First-principles data

Ge-I, ($\mathrm{N_{Ge}}$–$\mathrm{C_{Ge}}$) defect complex, exp. lattice, q = -1, C3v by GGA-PBEsol (remark: the cell may be too small) => mean bond length d_C–Ge from the defect C to its 3 nearest Ge atoms (64-atom host supercell, 1×1×1 k-mesh) 1.942 Å, mean bond length d_N–Ge from the defect N to its 3 nearest Ge atoms (64-atom host supercell, 1×1×1 k-mesh) 1.936 Å